Computed values

Task: estimate the transition-state theory on rev-vdW-DF2//r2SCAN+rVV10 result for tetrakis(ethylmethylamido)hafnium adsorbed on a full inhibitor layer of ethanol (bound by EtOH + OH* → C2H5O* + H2O; 5.9 per nm²) on a-HfO2 slab with 6.7 surface OH per nm² (supercell area 1.19 nm², p_gas = 10 Pa) (remark: not checked against measurements; crowded by its periodic images; one patch of a glass that a learned potential made; with estimated vibrations).
Answer: log10 of the fractional coverage of physisorbed or chemisorbed intact molecules in equilibrium with the gas at 250 °C, not counting reactions -9.4

Q: What does rev-vdW-DF2//r2SCAN+rVV10 give for the reaction Ru(tmm)(CO)3 → Ru(tmm)(CO)2* + CO* (Ru(tmm)(CO)3 = tricarbonyl(trimethylenemethane)ruthenium) at a full inhibitor layer of butanethiol (bound by BuSH → C4H9S* + ½ H2; 5.9 per nm²), less one molecule per cell, on Cu (100), bare (lateral cell area: 1.01 nm²) (remark: not checked against measurements; the reference layer relaxed to a lower form)?
A: The ETS − E(separated reactants) is 1.54 eV, the activation barrier relative to the adsorbed state is 1.86 eV and the increase in TS energy caused by the inhibitor, relative to the uninhibited surface, each at its best site is 2.04 eV.

Task: estimate the transition-state theory on r2SCAN+rVV10 result for tetrakis(ethylmethylamido)hafnium adsorbed on α-cristobalite SiO2(101) surface with 4.9 Si-H groups per nm² (lateral cell area: 1.63 nm²) (remark: not checked against measurements).
Answer: common logarithm of k_des in s⁻¹ for the molecularly adsorbed species leaving intact at 150 °C 12.0

Q: What does transition-state theory on optB88-vdW//r2SCAN+rVV10 give for the reaction Y(MeCp)3 → C18H20Y* + H* (by C-H scission; Y(MeCp)3 = tris(methylcyclopentadienyl)yttrium) at a full inhibitor layer of aniline (bound by aniline → C6H6N* + ½ H2; 2.7 per nm²), less one molecule per cell, on W (110), bare (supercell area 1.48 nm², p_gas = 10 Pa) (remark: not checked against measurements; an unconfirmed saddle; assumes that the H is carried off; with estimated vibrations)?
A: The log10 of the net rate per site in s⁻¹ at 150 °C, ignoring competing reactions is 4.2, the log10 of the net rate per site in s⁻¹ at 250 °C, ignoring competing reactions is 4.1 and the log10 of the net rate per site in s⁻¹ at 350 °C, ignoring competing reactions is 4.1.

Task: estimate the optB88-vdW//r2SCAN+rVV10 result for the reaction Si2Cl6 → SiCl3* + SiCl3* at a full inhibitor layer of aniline (bound by aniline → C6H6N* + ½ H2; 4.5 per nm²) on bare TiN(100) slab (lateral cell area: 1.78 nm²) (remark: not checked against measurements; a higher saddle may lie on the way; its electronic state is in doubt; other bonds change too; the inhibitors move aside, over an unknown barrier).
Answer: activation barrier relative to the adsorbed state 2.87 eV

Task: estimate the transition-state theory on r2SCAN+rVV10 result for the reaction Ru(tmm)(CO)3 → C7H5O3Ru* + H* (by C-H scission; Ru(tmm)(CO)3 = tricarbonyl(trimethylenemethane)ruthenium) at a full inhibitor layer of pinacolborane (bound by HBpin → BC6H12O2* + ½ H2; 2.5 per nm²) on Ru (0001), bare (supercell area 1.57 nm², p_gas = 10 Pa) (remark: not checked against measurements; assumes that the H is carried off; from a constrained structure, not a true saddle; the inhibitors move aside, over an unknown barrier; the top may be a constrained point on the way into the layer; with estimated vibrations).
Answer: log10 of the net rate per site in s⁻¹ at 150 °C, ignoring competing reactions -16.3, log10 of the net rate per site in s⁻¹ at 250 °C, ignoring competing reactions -13.5 and log10 of the net rate per site in s⁻¹ at 350 °C, ignoring competing reactions -11.6

Q: What does transition-state theory on rev-vdW-DF2//r2SCAN+rVV10 give for dicarbonyl(cyclopentadienyl)(ethyl)ruthenium adsorbed on model Ru native oxide: disordered RuO2 overlayer on Ru(0001), 3.8 OH per nm² (supercell area 1.57 nm², p_gas = 10 Pa) (remark: not checked against measurements; its electronic state is in doubt; one patch of a glass that a learned potential made)?
A: The log10 of the fractional coverage of physisorbed or chemisorbed intact molecules in equilibrium with the gas at 250 °C, not counting reactions is -7.1.